DFT results

compound & case & theory & Nb-F distance (breaking bond) [Å] & Nb-F Mayer bond order (breaking bond) & Si-H distance (breaking bond) [Å] & Si-H Mayer bond order (breaking bond) & Nb-H distance (forming bond) [Å] & Nb-H Mayer bond order (forming bond) \\
\hline
NbH₂F₃ + SiH₄ → NbH₃F₂ + SiH₃F ligand-exchange transition state in the gas phase & singlet path & ωB97X-D3(BJ) & 2.17 & 0.30 & 1.93 & 0.23 & 1.77 & 0.71 \\